{"formula": "SiP2S6", "sg": "R3, rhombohedral", "xc": "HSE06 hybrid DFT", "theoretical band-gap energy [eV]": 2.56}
{"formula": "Mg2TeS", "sg": "P3m1, trigonal", "xc": "HSE06 hybrid DFT", "theoretical band-gap energy [eV]": 2.40}
{"formula": "CrZrTaO6", "sg": "P42nm", "xc": "r2SCAN+U", "theoretical band-gap energy [eV]": 2.67}
{"formula": "HgV2(P2O7)2", "sg": "P-1, triclinic", "xc": "HSE06 hybrid DFT", "theoretical band-gap energy [eV]": 2.52}
{"formula": "La2Sn2O7", "sg": "Fd-3m", "xc": "GW (G0W0 from r2SCAN)", "theoretical band-gap energy [eV]": 4.91, "expt.": "band gap = 4.5 eV (pyrochlore)"}
{"formula": "C12H17N3O3", "sg": "P-1, triclinic", "xc": "HSE06 hybrid DFT", "theoretical band-gap energy [eV]": 2.76}
{"formula": "TcPO5", "sg": "C2/c, monoclinic", "xc": "HSE06 hybrid DFT", "theoretical band-gap energy [eV]": 1.22}
{"formula": "lithium aluminum ruthenium oxide Li4AlRuO6", "sg": "C2, monoclinic", "xc": "HSE06 hybrid DFT", "theoretical band-gap energy [eV]": 2.83}